MgLa₂FeSe₆ [R3̄] | HSE06 (remark: doubtful: it includes the strain energy of another functional's geometry) | ΔH_f: -1.32 eV/atom
RbKNaP [P6₃mc] | PET-MAD-S 1.6 (machine-learned potential) (remark: without LO-TO splitting) | top zone-centre optical mode: 181 cm⁻¹
PbSn₄S₅ [R3̄m], +1.2% axial strain in the [0001] direction | PBEsol | energy relative to the unstrained structure: 0.565 meV/atom | uniaxial tensile stress (negative in compression): 0.654 GPa
LaPtGeSi [Cmcm] | PBEsol | Debye temperature from elastic constants: 307.1 K
K₃MnZn₂F₉ [P6₃/mmc] | PBE+U | net magnetization: 0.33 μ_B/atom
Cd₇SSe₄Te₂ [R3̄m] | MACE-MPA-0 (machine-learned potential) | Hill shear modulus: 21.26 GPa | Hill-averaged Young's modulus: 56.04 GPa | c11: 77.13 GPa | c12: 38.73 GPa | c13: 37.12 GPa | c33: 81.00 GPa
Mg₂Hg₂ZnTe₅ [R3m], R3m site ordering, fraction of unlike pairs = 12% | r2SCAN | average electron effective mass: 0.07 m₀
NbPdNO [P4/nmm] | PBEsol | lowest zone-centre optic mode frequency (negative when imaginary): -370.5 cm⁻¹
Hf₄CB [I4₁md] | r2SCAN | ΔH_f: -0.54 eV/atom
PuSe₂ [P4/nmm], (001) plane strained biaxially by +1% | PBEsol | unit-cell edge length a: 4.080 Å | lattice parameter c: 8.012 Å | mass per unit volume: 10.01 g/cm3 | mean nearest-neighbour (NN) spacing: 2.912 Å | minimum first-shell distance around Se: 2.885 Å | maximum first-shell bond length around selenium: 3.009 Å
Ru, +0.75% axial strain in the [112̄0] direction | r2SCAN | mean ε_trans: -0.172 %
CoNiSi₂ [P2₁] | WC | near-Fermi-level density of states (DOS, window half-width ≈ 0.2 eV): 0.406 states/eV per atom
Ge₄S₂SeTe [R3m], R3m site ordering, fraction of unlike pairs = 30% | PBEsol (remark: doubtful: it relaxed to a cell whose proportions differ from the given one's by over 8%) | energy per atom referenced to the R3m-ordered phase with 20% unlike pairs: 0.216 meV/atom
TiNb3W3Al [R3], +0.75% uniaxial strain along [11-20] | r2SCAN | near-Fermi-level density of states (DOS, window half-width ≈ 0.2 eV): 0.554 states/eV per atom | energy relative to the unstrained structure: 0.773 meV/atom | uniaxial tensile stress (negative in compression): 1.929 GPa
LiHf₂Cl₆ [P3̄1m], at a pressure of 1 GPa | BLYP | near-Fermi-level density of states (DOS, window half-width ≈ 0.2 eV): 0.888 states/eV per atom
BaCaBi [P4/nmm] | PET-MAD-S 1.6 (machine-learned potential) | Hill shear modulus: 16.48 GPa | Hill-averaged Young's modulus: 40.78 GPa | c11: 44.20 GPa | c12: 15.97 GPa | c13: 13.87 GPa | c33: 58.52 GPa
GaB₄As₃PSb [P1], (100) plane strained biaxially by +2% | PBE0 | calculated E_g^dir: 3.087 eV
Sc₃HfCd₄ [P4/mmm] | PBEsol | near-Fermi-level density of states (DOS, window half-width ≈ 0.2 eV): 1.065 states/eV per atom | Hill shear modulus: 33.62 GPa | Hill-averaged Young's modulus: 88.94 GPa | c11: 99.31 GPa | c12: 75.02 GPa | c13: 76.21 GPa
GaScAl₂N₄ [I4̄m2] | optB86b-vdW | average electron effective mass: 0.32 m₀
IrPd₅Si₃ [I4̄m2] | BEEF-vdW | volume: 15.7 Å^3/atom
LaRhNiSnSb [P4/nmm], (100) plane strained biaxially by -2% | r2SCAN | calculated band-gap energy: 0.00 eV
Mn₂FeIr₂CoGa₂ [P4̄m2] | LDA | near-Fermi-level density of states (DOS, window half-width ≈ 0.2 eV): 0.770 states/eV per atom | spin polarisation in the vicinity of the Fermi level: 90.76 % | highest spin moment of any atom: 2.707 μB
C2N2S [Cmce], on the lattice of C2N2Se | r²SCAN+D4 | average electron effective mass: 1.48 m₀
Sc₂RuCu [Fm3̄m] | r2SCAN | near-Fermi-level density of states (DOS, window half-width ≈ 0.2 eV): 0.530 states/eV per atom | average electron speed at the Fermi level: 5.716 10⁵ m/s | Hill shear modulus: 49.27 GPa | Hill-averaged Young's modulus: 130.6 GPa | c11: 177.6 GPa | c12: 98.06 GPa
karelianite (V₂O₃), +1% axial strain in the [112̄0] direction | r2SCAN | lattice parameter c: 14.00 Å | mass per unit volume: 4.947 g/cm3 | mean nearest-neighbour (NN) spacing: 1.964 Å | minimum first-shell distance around O: 1.960 Å | maximum first-shell bond length around oxygen: 2.076 Å | mean ε_trans: -0.473 %; vs measured: unstrained V2O3 (R-3c): density 4.87 g/cm³ (293 K); unstrained V2O3 (corundum, R-3c): a = 4.952, c = 14.003 Å (single crystal, metallic phase)
MgPb₄SSe₄ [I4/m], at a pressure of 6 GPa | r2SCAN | reciprocal of the direction-averaged inverse hole effective mass: 0.184 m₀
Ag₃AuHg₂O₈ [P1̄] | HSE06 | maximum first-shell bond length around mercury: 2.590 Å
K₂RbAsF₆ [Fm3̄m] | r2SCAN | median of the optical transition energies: 10.57 eV
NbCoSe₂ [P4̄m2], +3.6% biaxial (001) strain at constant perpendicular cell length | HSEsol | net magnetization: 0.17 μ_B/atom
BaSrBiSbO₆ [F4̄3m] | vdW-DF-cx | ΔH_f: -2.13 eV/atom
C₁₈H₈B₂N₄O₄ [P1̄], at a pressure of 1 GPa | optB86b-vdW (remark: doubtful) | average electron effective mass: 2.31 m₀
Ca2ScRuO6 [C2/m] | HSE06 | unit-cell edge length a: 9.487 Å | b: 5.538 Å | lattice parameter c: 5.534 Å | mass per unit volume: 4.492 g/cm3 | mean nearest-neighbour (NN) spacing: 2.028 Å | interaxial angle β in the conventional cell: 125.0 degrees